Calculated properties

When monoclinic Hf4VMoN4 in Cm is calculated with MACE-MPA-0 (machine-learned potential), the volume is 13 Å³/atom.
When rhombohedral NaInO2 (sodium indate) in R-3m is calculated with SevenNet-l3i5 (machine-learned potential), the volume is 13 Å³/atom.
We ran HSE06 on CaMg5As4 in P-3m1 and found that its calculated smallest direct gap is 2.004 eV.
When Ga2AlN2P in Imm2 (+1% biaxial strain in the (010) plane) is calculated with LDA, the energy relative to the unstrained cell is 2.379 meV/atom and the mean in-plane stress, positive in tension is 2.992 GPa.